Simulation summary

formula	space group	case	method	remark	result
SnH4	C2/c	-	PET-OMat-S+D3(BJ) (machine-learned potential)	-	lowest optical-branch frequency at the BZ center (negative for an imaginary mode) 31.28 cm^-1
ordered AlP0.25As0.75	R3m	+1% biaxial strain parallel to (0001)	GFN1-xTB (tight binding)	-	strain energy 1.792 meV per atom; mean biaxial stress (tension positive) 1.315 GPa
Pt2MgGa	P4/mmm	-	WC	-	density of states N(E) averaged over approximately EF ± 0.2 eV 0.294 states/eV per atom; mean carrier speed at the Fermi energy 7.347 10⁵ m/s
HfAgCuIn	F-43m	-	HSE06	doubtful: it includes the strain energy of another functional's geometry	E_f -0.10 eV per atom